Simulation summary

At the LAK on r²SCAN geometries level, a Zn atom (bonded to 4 O at 1.91 to 2.02 Å) in amorphous In-Ga-Zn oxide (In:Ga:Zn = 2:1:2) (defect-free, quenched sample 7) (remark: such values missed their lab check; a learned potential made the glass) shows a nuclear quadrupole coupling constant C_Q of ⁶⁷Zn of -22.6 MHz.